Calculated properties

hexagonal GaN(11-20)/Si(110), fit 2; r2SCAN+rVV10; work of separation: 2.65 J/m²; shortest distance across: 1.78 Å; interface dipole: -0.619 eV
MgSe(100)/Rb₂S₃(010), fit 2; r2SCAN+rVV10; work of separation: 0.460 J/m²; shortest distance across: 2.72 Å; interface dipole: 2.32 eV
matlockite-type LaOBr(001) covered by Sc(0001); r2SCAN+rVV10 (remark: this method failed a lab check: a work of adhesion's change between two substrates); work of separation: 0.800 J/m²; work of adhesion (at most twice the metal's surface energy): 0.799 J/m²; contact angle: 118 degrees
Pd₃S(001)/WC(10-10); r2SCAN+rVV10; work of separation: 2.87 J/m²; shortest distance across: 2.09 Å; contact potential: -0.483 eV